DFT results

Hhfac adsorbed on Al/Cu-terminated θ-CuAl2(101) (Hhfac: hexafluoroacetylacetone (enol)) was studied in detailed balance with unit sticking on optB88-vdW//rev-vdW-DF2 (remark: the same calculation in rev-vdW-DF2 missed its lab check on binding energies), where its log10 k_des (s⁻¹) at 200 °C equals -3.0, its log10 k_des (s⁻¹) at 300 °C equals 0.7 and its log10 k_des (s⁻¹) at 400 °C equals 3.3.
Within detailed balance with unit sticking on r2SCAN+rVV10//rev-vdW-DF2, CH₃CH₂CH₃ on Al-terminated Ni₂Al₃(101̄1) (remark: the same calculation in rev-vdW-DF2 missed its lab check on binding energies) is found to have a log10 k_des (s⁻¹) at 200 °C of 11.9, a log10 k_des (s⁻¹) at 300 °C of 12.3 and a log10 k_des (s⁻¹) at 400 °C of 12.6.
CF₄* on Pt(111) was studied in detailed balance with unit sticking on optB88-vdW//rev-vdW-DF2 (remark: the same calculation in rev-vdW-DF2 missed its lab check on binding energies), where its log10 k_des (s⁻¹) at 200 °C equals 12.6, its log10 k_des (s⁻¹) at 300 °C equals 12.8 and its log10 k_des (s⁻¹) at 400 °C equals 12.9.